Simulation summary

According to r2SCAN meta-GGA, Zr2Ni2P3 [No. 12] has an elastic constant C11 of 271 GPa, an elastic constant C12 of 89.2 GPa, an elastic constant C13 of 125 GPa, an elastic constant C22 of 275 GPa, an elastic constant C23 of 130 GPa and an elastic constant C33 of 231 GPa.